Formula	Space group	Functional	Result
rhombohedral PrLa3K4S8	R-3m	r²SCAN+rVV10 shifted to the HSE06 gap	long-wavelength index of refraction 2.15; optical permittivity ε_opt 4.61; n(589 nm) 2.25; Δn (long-wavelength limit) 0.118; birefringence at 589 nm 0.146; Abbe number Vd 14
LaCdSbO	P4/nmm	r²SCAN shifted to the HSE06 gap	long-wavelength index of refraction 3.21; optical permittivity ε_opt 10.3; n(589 nm) 3.91; Δn (long-wavelength limit) 0.014; birefringence at 589 nm 0.201; energy at which direct absorption first reaches 1 per micrometre 2.18 eV
monoclinic TlCs2Br3	C2/m	r²SCAN+rVV10 shifted to the HSE06 gap	long-wavelength index of refraction 1.78; optical permittivity ε_opt 3.17; n(589 nm) 1.83; Δn (long-wavelength limit) 0.007; birefringence at 589 nm 0.008; Abbe number Vd 24
monoclinic C10H9N3O2	P2_1	r²SCAN+rVV10 shifted to the HSE06 gap	long-wavelength index of refraction 1.75; optical permittivity ε_opt 3.08; n(589 nm) 1.80; Δn (long-wavelength limit) 0.201; birefringence at 589 nm 0.228; Abbe number Vd 25
monoclinic TlKSiSeS2	C2/m	r²SCAN+rVV10 shifted to the HSE06 gap	long-wavelength index of refraction 2.30; optical permittivity ε_opt 5.30; n(589 nm) 2.46; Δn (long-wavelength limit) 0.117; birefringence at 589 nm 0.154; Abbe number Vd 10
orthorhombic ThLi5P3	Cmcm	r²SCAN shifted to the HSE06 gap	long-wavelength index of refraction 3.21; optical permittivity ε_opt 10.3; n(589 nm) 3.53; Δn (long-wavelength limit) 0.319; birefringence at 589 nm 0.554; energy at which direct absorption first reaches 1 per micrometre 1.27 eV
Rb3Sr2UO6	C2/m	r²SCAN+U shifted to the HSE06 gap	long-wavelength index of refraction 1.81; optical permittivity ε_opt 3.28; n(589 nm) 1.84; Δn (long-wavelength limit) 0.038; birefringence at 589 nm 0.040; Abbe number Vd 37
monoclinic Ba2ZnB2O6	C2/m	r²SCAN shifted to the HSE06 gap	long-wavelength index of refraction 1.81; optical permittivity ε_opt 3.26; n(589 nm) 1.83; Δn (long-wavelength limit) 0.075; birefringence at 589 nm 0.079; Abbe number Vd 59
triclinic C12H16Cl2MnN2O3	P-1	r²SCAN+rVV10 shifted to the HSE06 gap	long-wavelength index of refraction 1.67; optical permittivity ε_opt 2.78; n(589 nm) 1.69; Δn (long-wavelength limit) 0.160; birefringence at 589 nm 0.174; Abbe number Vd 36
orthorhombic MgCs2Po2	Ibam	r²SCAN shifted to the HSE06 gap + SOC	long-wavelength index of refraction 2.24; optical permittivity ε_opt 5.02; n(589 nm) 2.60; Δn (long-wavelength limit) 0.080; birefringence at 589 nm 0.123; energy at which direct absorption first reaches 1 per micrometre 2.03 eV
Cs2ZnSn	Cmcm	r²SCAN shifted to the HSE06 gap	long-wavelength index of refraction 3.02; optical permittivity ε_opt 9.12; n(589 nm) 3.66; Δn (long-wavelength limit) 0.680; birefringence at 589 nm 1.177; energy at which direct absorption first reaches 1 per micrometre 1.13 eV
triclinic C11H15ClN4O2	P-1	r²SCAN+rVV10 shifted to the HSE06 gap	long-wavelength index of refraction 1.82; optical permittivity ε_opt 3.32; n(589 nm) 1.92; Δn (long-wavelength limit) 0.510; birefringence at 589 nm 0.710; energy at which direct absorption first reaches 1 per micrometre 3.10 eV
tetragonal CoNiCaF6	P4_2nm	r²SCAN+U shifted to the HSE06 gap	long-wavelength index of refraction 1.50; optical permittivity ε_opt 2.25; n(589 nm) 1.51; Δn (long-wavelength limit) 0.024; birefringence at 589 nm 0.025; Abbe number Vd 74
monoclinic MoScCa2O6	C2/m	r²SCAN+U shifted to the HSE06 gap	long-wavelength index of refraction 2.21; optical permittivity ε_opt 4.90; n(589 nm) 2.32; Δn (long-wavelength limit) 0.082; birefringence at 589 nm 0.090; energy at which direct absorption first reaches 1 per micrometre 2.66 eV
half-Heusler LiCdAs	F-43m	r²SCAN shifted to the HSE06 gap	long-wavelength index of refraction 3.28; optical permittivity ε_opt 10.8; n(589 nm) 3.58; energy at which direct absorption first reaches 1 per micrometre 0.73 eV; theoretical excess of the optical onset over the energy gap 0.05 eV; energy at which direct absorption first reaches 10 per micrometre 1.99 eV
trigonal Rb3TlSe2O8	P-3m1	r²SCAN shifted to the HSE06 gap	long-wavelength index of refraction 1.71; optical permittivity ε_opt 2.92; n(589 nm) 1.74; Δn (long-wavelength limit) 0.027; birefringence at 589 nm 0.029; Abbe number Vd 36